Task: estimate the RPBE + transition-state theory with r²SCAN vibrations result for orthorhombic HfAl [Cmcm] (ideal stoichiometry) (remark: the same calculation in r2SCAN missed its lab check on diffusion in compounds; a lower path may exist).
Answer: local Arrhenius slope −kB ∂ln D/∂(1/T) at 300 °C for net-transport, non-tracer D of Al along c 2.89 eV, lg D of Al parallel to c at 100 °C, mass-transport diffusivity rather than tracer diffusivity, D in cm² s⁻¹ -40.1, lg D of Al parallel to c at 300 °C, mass-transport diffusivity rather than tracer diffusivity, D in cm² s⁻¹ -26.5 and lg D of Al parallel to c at 400 °C, mass-transport diffusivity rather than tracer diffusivity, D in cm² s⁻¹ -22.7

Task: estimate the PBEsol + transition-state theory with r²SCAN vibrations result for monoclinic CuAl [C2/m] (0.2 at.% Al-rich, unit cell with β = 125°) (remark: the same calculation in r2SCAN missed its lab check on diffusion in compounds; leaves out a mechanism that could be faster; a lower path may exist).
Answer: activation energy for net-transport (not tracer) diffusion of Al along the b axis at 300 °C 1.51 eV, log₁₀(Db / cm² s⁻¹) for net Al transport at 100 °C (non-tracer) -22.9, log₁₀(Db / cm² s⁻¹) for net Al transport at 300 °C (non-tracer) -15.8 and log₁₀(Db / cm² s⁻¹) for net Al transport at 400 °C (non-tracer) -13.8

Task: estimate the r²SCAN + transition-state theory with r²SCAN vibrations result for Re2Al [I4/mmm] (0.2 at.% excess Re) (remark: this method missed its lab check on diffusion in compounds; a lower path may exist).
Answer: local Arrhenius slope −kB ∂ln D/∂(1/T) at 300 °C for net-transport, non-tracer D of Al along c 6.51 eV, lg D of Al parallel to c at 100 °C, mass-transport diffusivity rather than tracer diffusivity, D in cm² s⁻¹ -88.6, lg D of Al parallel to c at 300 °C, mass-transport diffusivity rather than tracer diffusivity, D in cm² s⁻¹ -57.9, lg D of Al parallel to c at 400 °C, mass-transport diffusivity rather than tracer diffusivity, D in cm² s⁻¹ -49.4, c-axis diffusion prefactor D0 for net mass transport of Al (non-tracer) 0.2 cm²/s and activation volume for net-transport (non-tracer) diffusion of Al along the c axis 1.09 atomic volumes

Q: What does RPBE + transition-state theory with r²SCAN vibrations give for trigonal Pt₂Al₃ [P-3m1] (Al excess of 0.2 at.%) (remark: the same calculation in r2SCAN missed its lab check on diffusion in compounds; a lower path may exist)?
A: The local Arrhenius slope −kB ∂ln D/∂(1/T) at 300 °C for net-transport, non-tracer D of Al along c is 1.26 eV, the lg D of Al parallel to c at 100 °C, mass-transport diffusivity rather than tracer diffusivity, D in cm² s⁻¹ is -19.8, the lg D of Al parallel to c at 300 °C, mass-transport diffusivity rather than tracer diffusivity, D in cm² s⁻¹ is -13.9 and the lg D of Al parallel to c at 400 °C, mass-transport diffusivity rather than tracer diffusivity, D in cm² s⁻¹ is -12.2.

Q: What does PBEsol + transition-state theory with r²SCAN vibrations give for Zr4Al3 [P6/mmm] (stoichiometric crystal) (remark: the same calculation in r2SCAN missed its lab check on diffusion in compounds; leaves out a mechanism that could be faster; a lower path may exist)?
A: The local Arrhenius slope −kB ∂ln D/∂(1/T) at 300 °C for net-transport, non-tracer D of Al along c is 5.07 eV, the lg D of Al parallel to c at 100 °C, mass-transport diffusivity rather than tracer diffusivity, D in cm² s⁻¹ is -66.5, the lg D of Al parallel to c at 300 °C, mass-transport diffusivity rather than tracer diffusivity, D in cm² s⁻¹ is -42.7 and the lg D of Al parallel to c at 400 °C, mass-transport diffusivity rather than tracer diffusivity, D in cm² s⁻¹ is -36.0.

Q: What does PBEsol + transition-state theory with r²SCAN vibrations give for Al3Ni [Pnma] (0.2 at.% excess Ni) (remark: the same calculation in r2SCAN missed its lab check on diffusion in compounds; leaves out a mechanism that could be faster; a lower path may exist)?
A: The activation energy for net-transport (not tracer) diffusion of Al along the b axis at 300 °C is 1.86 eV, the log₁₀(Db / cm² s⁻¹) for net Al transport at 100 °C (non-tracer) is -27.2, the log₁₀(Db / cm² s⁻¹) for net Al transport at 300 °C (non-tracer) is -18.4 and the log₁₀(Db / cm² s⁻¹) for net Al transport at 400 °C (non-tracer) is -16.0.